Simulation summary

an optimally tuned hybrid (PBE-based, with a spin-orbit correction) gives Nb4Na2O11 (space group Cc) an excess of the minimum direct energy gap over Eg as predicted by the optimally tuned hybrid of 0.18 eV.
an optimally tuned hybrid (PBE-based, with a spin-orbit correction) predicts that monoclinic ZrO2 (space group P21/c) has an excess of the minimum direct energy gap over Eg as predicted by the optimally tuned hybrid of 0.05 eV.
an optimally tuned hybrid (PBE-based, with a spin-orbit correction) predicts that LiInSe2 (space group Pna21) has an excess of the minimum direct energy gap over Eg as predicted by the optimally tuned hybrid of 0.00 eV.
an optimally tuned hybrid (PBE-based, with a spin-orbit correction) gives NASICON-type PbTi4P6O24 an excess of the minimum direct energy gap over Eg as predicted by the optimally tuned hybrid of 0.01 eV.
an optimally tuned hybrid (PBE-based, with a spin-orbit correction) gives MoIn2O6 (space group P42/mnm) an excess of the minimum direct energy gap over Eg as predicted by the optimally tuned hybrid of 0.00 eV.
an optimally tuned hybrid (PBE-based, with a spin-orbit correction) predicts that gahnite (Al2ZnO4) has an excess of the minimum direct energy gap over Eg as predicted by the optimally tuned hybrid of 0.00 eV.
an optimally tuned hybrid (PBE-based, with a spin-orbit correction) gives Al7BiGe8O28 (space group P1) an excess of the minimum direct energy gap over Eg as predicted by the optimally tuned hybrid of 0.06 eV.
an optimally tuned hybrid (PBE-based) gives Cu3TbTe3 (space group R-3) (remark: 4f levels left out) an excess of the minimum direct energy gap over Eg as predicted by the optimally tuned hybrid of 0.54 eV, a tuned short-range exact-exchange admixture of 31.4 % and a ⟨r²⟩ − ⟨r⟩² of the Wannier function used for tuning of 3.28 Å².